First-principles data

r2SCAN meta-GGA predicts that Th4VS5 [R-3m] has a shear modulus of 47 GPa and a Young's modulus of 124 GPa.
r2SCAN+U gives CoAs2O7 [C2] a magnetic moment of 0.0 μB/atom.
r2SCAN meta-GGA predicts that IrOs2Hf3Ge3 [Ima2] has a spin polarisation of the current, negative for the minority spin of 0.0 %.
r2SCAN meta-GGA gives Au5MgPr3 [P6_3/mcm] a shear modulus of 19 GPa and a Young's modulus of 54 GPa.